{"formula": "Cu4SnGe", "sg": "Cmcm", "xc": "r²SCAN", "enthalpy of formation [eV/atom]": 0.03}
{"formula": "BaSb2O6", "sg": "P-31m", "xc": "PBE0", "enthalpy of formation [eV/atom]": -1.94}
{"formula": "YCoGa3Ge", "sg": "I4mm", "xc": "r²SCAN", "enthalpy of formation [eV/atom]": -0.48}
{"formula": "LaPr3Ga4O12", "sg": "Pm", "xc": "r²SCAN", "enthalpy of formation [eV/atom]": -2.92}